Simulation summary

compound	space group	system	method	remark	result
CuAgS₂C₂O₆F₆	R3	-	r2SCAN+rVV10	doubtful: it includes the strain energy of another functional's geometry	formation energy -1.35 eV/atom
V₃MoN₄ (vanadium molybdenum nitride)	P6̄m2	-	DFT-HSE06	-	c33 1013 GPa; c44 280.6 GPa; Poisson's ratio (Hill) 0.195; vL (polycrystal) 10.35 km s⁻¹; polycrystalline shear wave velocity 6.368 km s⁻¹; Debye temperature from elastic wave velocities 1018 K
Zr₂Ti₂PbSb (zirconium titanium lead antimonide)	I4mm	-	PBEsol+DMFT	-	largest local d moment surviving at long times in the paramagnet 0.396 μ_B; instantaneous d-shell moment (maximum over sites) 1.697 μ_B; mass enhancement factor 1.333
Nb₂AlC (niobium aluminum carbide)	Cm	-	BEEF-vdW	-	mean density of states in a window of roughly ±0.4 eV centred on EF 0.361 states/eV per atom
CrTiSi₃C₅	P3m1	biaxially strained by +0.5% in the (0001) plane	CHGNet 0.3.0 (machine-learned potential)	-	volume 11.0 Å^3/atom
CoGe₂ (cobalt germanide)	Fm3̄m	constrained to the CoSi₂ lattice	optB88-vdW	without LO-TO splitting	ω_max(Γ) 296 1/cm
InGa₂P₃ (indium gallium phosphide)	Cmc2₁	biaxially strained by -2.4% in the (100) plane	GFN1-xTB (tight binding)	-	strain energy 12.04 meV/atom; average in-plane stress (tensile positive) -3.444 GPa
HfPt₄Se₉Te	P3m1	biaxially strained by +0.8% in the (0001) plane	rMS-RPBEl	-	mean density of states in a window of roughly ±0.4 eV centred on EF 0.241 states/eV per atom
CsKCdS₂ (cesium potassium cadmium sulfide)	P3m1	-	DFT-PBEsol	-	hole conductivity effective mass (directional harmonic mean) 2.094 m₀
Y₂ScInO (yttrium scandium indium oxide)	P4/mmm	-	OFR2	-	formation energy -1.52 eV/atom
intermetallic Co₃Zn	P6̄m2	-	DFT-PBEsol	-	lowest Γ-point phonon frequency excluding acoustic modes (imaginary reported as negative) 97.17 1/cm
CsBeAs (cesium beryllium arsenide)	P4/nmm	-	DFT-r2SCAN	doubtful	ε∞ (isotropic average) 7.759; mean long-wavelength refractive index 2.785
intermetallic TaRuBi	F4̄3m	-	DFT-PBEsol	doubtful	static dielectric constant κ 35.6
intermetallic CaMg	Cmmm	-	DFT-HSE06	-	theoretical band gap Eg 0.00 eV
LaCu₅F₈ (lanthanum copper fluoride)	I4̄m2	-	DFT-HSE06	-	formation energy -2.02 eV/atom
intermetallic ScZrAuZn	P4mm	-	DFT-PBEsol	-	mean density of states in a window of roughly ±0.2 eV centred on EF 0.947 states/eV per atom; mean Fermi speed 2.448 10⁵ m/s; modulus of rigidity (Hill average) 28.79 GPa; E_VRH 79.63 GPa; c11 128.9 GPa; c12 101.3 GPa